{"compound": "Sn₂AuPdLa", "space_group": "P2₁/m, #11", "method": "DFT (r2SCAN)", "average Bader charge of La [e]": 1.62, "average Bader charge of Pd [e]": -0.84, "average Bader charge of Au [e]": -1.20, "average Bader charge of Sn [e]": 0.21}
{"compound": "SnPbNa₂F₆", "space_group": "R3, #146", "method": "DFT (r2SCAN)", "average Bader charge of Na [e]": 0.90, "average Bader charge of Pb [e]": 1.55, "average Bader charge of Sn [e]": 1.59, "average Bader charge of F [e]": -0.82}
{"compound": "Pb₃Pd₂RhY₂Yb", "space_group": "Amm2, #38", "method": "DFT (r2SCAN)", "average Bader charge of Yb [e]": 1.41, "average Bader charge of Y [e]": 1.69, "average Bader charge of Rh [e]": -0.90, "average Bader charge of Pd [e]": -1.31, "average Bader charge of Pb [e]": -0.43}
{"compound": "GaPt₂Hf₂Sb", "space_group": "I-42d, #122", "method": "DFT (r2SCAN)", "average Bader charge of Hf [e]": 1.83, "average Bader charge of Pt [e]": -1.90, "average Bader charge of Ga [e]": 0.20, "average Bader charge of Sb [e]": -0.07}
{"compound": "Zn₃La₂", "space_group": "Fdd2, #43", "method": "DFT (r2SCAN)", "average Bader charge of La [e]": 1.14, "average Bader charge of Zn [e]": -0.76}
{"compound": "Cr₃La₂O₁₂", "space_group": "Fddd, #70", "method": "DFT (r2SCAN)", "average Bader charge of La [e]": 2.29, "average Bader charge of Cr [e]": 2.20, "average Bader charge of O [e]": -0.93}
{"compound": "Ta14NbRh", "space_group": "Cmmm", "method": "DFT (r2SCAN)", "average Bader charge of Ta [e]": 0.10, "average Bader charge of Nb [e]": 0.13, "average Bader charge of Rh [e]": -1.53}
{"compound": "AgCaF₆", "space_group": "C2/m, #12", "method": "DFT (r2SCAN)", "average Bader charge of Ag [e]": 1.79, "average Bader charge of Ca [e]": 1.74, "average Bader charge of F [e]": -0.59}
{"compound": "AlCoLa₃", "space_group": "C2/m, #12", "method": "DFT (r2SCAN)", "average Bader charge of La [e]": 0.86, "average Bader charge of Co [e]": -1.30, "average Bader charge of Al [e]": -1.29}
{"compound": "GaZr₂Sc", "space_group": "P4/mmm, #123", "method": "DFT (r2SCAN)", "average Bader charge of Sc [e]": 1.16, "average Bader charge of Zr [e]": 0.29, "average Bader charge of Ga [e]": -1.74}
{"compound": "In₃Hf₂Mg₃", "space_group": "Pmmm, #47", "method": "DFT (r2SCAN)", "average Bader charge of Mg [e]": 1.42, "average Bader charge of Hf [e]": 0.03, "average Bader charge of In [e]": -1.44}
{"compound": "Os₂Yb", "space_group": "P6₃/mmc, #194", "method": "DFT (r2SCAN)", "average Bader charge of Yb [e]": 1.45, "average Bader charge of Os [e]": -0.72}
{"compound": "HfGa₂Cl₆", "space_group": "P-31m, #162", "method": "r2SCAN+rVV10", "average Bader charge of Ga [e]": 0.78, "average Bader charge of Hf [e]": 2.46, "average Bader charge of Cl [e]": -0.67}
{"compound": "PtGd₂RaO₅", "space_group": "P4/mbm, #127", "method": "DFT (r2SCAN)", "average Bader charge of Ra [e]": 1.57, "average Bader charge of Gd [e]": 2.12, "average Bader charge of Pt [e]": 0.69, "average Bader charge of O [e]": -1.30}
{"compound": "C4H12N18O4Zn", "space_group": "P21/c", "method": "r2SCAN+rVV10", "average Bader charge of Zn [e]": 1.39, "average Bader charge of C [e]": 1.62, "average Bader charge of O [e]": -1.25, "average Bader charge of N [e]": -0.56, "average Bader charge of H [e]": 0.61}
{"compound": "BaAg6Zn6", "space_group": "Immm", "method": "DFT (r2SCAN)", "average Bader charge of Ba [e]": 1.21, "average Bader charge of Ag [e]": -0.24, "average Bader charge of Zn [e]": 0.04}
{"compound": "Ga₄Ag₄La₃", "space_group": "Immm, #71", "method": "DFT (r2SCAN)", "average Bader charge of La [e]": 1.51, "average Bader charge of Ag [e]": -0.67, "average Bader charge of Ga [e]": -0.46}
{"compound": "AgTe₂O₆", "space_group": "P-31m, #162", "method": "DFT (r2SCAN)", "average Bader charge of Ag [e]": 0.78, "average Bader charge of Te [e]": 3.06, "average Bader charge of O [e]": -1.15}
{"compound": "Au₂LaCaSb₂", "space_group": "P6₃/mmc, #194", "method": "r2SCAN+rVV10", "average Bader charge of Ca [e]": 1.44, "average Bader charge of La [e]": 1.66, "average Bader charge of Au [e]": -0.98, "average Bader charge of Sb [e]": -0.57}
{"compound": "Ni6GaAl2", "space_group": "P-3m1", "method": "DFT (r2SCAN)", "average Bader charge of Ni [e]": -0.68, "average Bader charge of Ga [e]": 0.24, "average Bader charge of Al [e]": 1.92}
{"compound": "C₁₃H₁₀ClNO", "space_group": "P-1, #2", "method": "r2SCAN+rVV10", "average Bader charge of C [e]": 0.13, "average Bader charge of H [e]": 0.12, "average Bader charge of O [e]": -1.24, "average Bader charge of N [e]": -1.32, "average Bader charge of Cl [e]": -0.27}
{"compound": "Al₃Ca₃Ba₂Ge₄", "space_group": "P-62m, #189", "method": "DFT (r2SCAN)", "average Bader charge of Ba [e]": 1.20, "average Bader charge of Ca [e]": 1.36, "average Bader charge of Al [e]": 0.81, "average Bader charge of Ge [e]": -2.22}
{"compound": "GaIn₂F₅", "space_group": "C2/c, #15", "method": "r2SCAN+rVV10", "average Bader charge of In [e]": 0.89, "average Bader charge of Ga [e]": 2.19, "average Bader charge of F [e]": -0.79}
{"compound": "SnScAgSe₃", "space_group": "Cmcm, #63", "method": "DFT (r2SCAN)", "average Bader charge of Ag [e]": 0.22, "average Bader charge of Sc [e]": 1.81, "average Bader charge of Sn [e]": 0.95, "average Bader charge of Se [e]": -1.00}
{"compound": "Au₅Pt₅Ba₂", "space_group": "Pmmm, #47", "method": "DFT (r2SCAN)", "average Bader charge of Ba [e]": 1.41, "average Bader charge of Pt [e]": -0.34, "average Bader charge of Au [e]": -0.23}
{"compound": "Ac₂H₄Se", "space_group": "R-3m, #166", "method": "DFT (r2SCAN)", "average Bader charge of Ac [e]": 2.03, "average Bader charge of H [e]": -0.68, "average Bader charge of Se [e]": -1.33}
{"compound": "Li₄TeS", "space_group": "P4/mmm, #123", "method": "DFT (r2SCAN)", "average Bader charge of Li [e]": 0.88, "average Bader charge of Te [e]": -1.73, "average Bader charge of S [e]": -1.78}
{"compound": "FeKCl₂F", "space_group": "P4/mmm, #123", "method": "r2SCAN+U", "average Bader charge of K [e]": 0.87, "average Bader charge of Fe [e]": 1.48, "average Bader charge of Cl [e]": -0.77, "average Bader charge of F [e]": -0.81}
{"compound": "SnGe₇", "space_group": "P-43m, #215", "method": "DFT (r2SCAN)", "average Bader charge of Sn [e]": 0.33, "average Bader charge of Ge [e]": -0.05}
{"compound": "ZrYTe₃", "space_group": "C2/m, #12", "method": "r2SCAN+rVV10", "average Bader charge of Y [e]": 1.76, "average Bader charge of Zr [e]": 1.69, "average Bader charge of Te [e]": -1.15}
{"compound": "HfGa₂MgO₆", "space_group": "R3, #146", "method": "DFT (r2SCAN)", "average Bader charge of Mg [e]": 1.76, "average Bader charge of Ga [e]": 1.98, "average Bader charge of Hf [e]": 2.70, "average Bader charge of O [e]": -1.41}
{"compound": "BeFe₂Ti₃", "space_group": "P4/mmm, #123", "method": "DFT (r2SCAN)", "average Bader charge of Ti [e]": 1.22, "average Bader charge of Fe [e]": -1.45, "average Bader charge of Be [e]": -0.75}